Computed values

monoclinic MgWSe4 (magnesium tungsten selenide) (P2/c, #13) was studied in DFT-r2SCAN, where its DOS near E_F (about ±0.4 eV) equals 0.219 states/eV per atom.
WTi2VC4 (R3m) was studied in DFT-HSE06 (remark: doubtful: it includes the strain energy of another functional's geometry), where its E_form equals -0.62 eV/atom.